Computed values

[HISS] As3Be2PSn2 [C2, no. 5], substitutional Pb on the Sn site (Pb_Sn), 25% Pb: calculated widest gap near the Fermi level = 1.119 eV, calculated gap between filled and empty levels = 1.119 eV